First-principles data

At the MACE-MPA-0 (machine-learned potential) level, SnSi5 [C222] shows an atomic volume of 22.8 A^3/atom.
According to r²SCAN, MgGeZnSe3 [P3m1] has an atomic volume of 20.6 A^3/atom.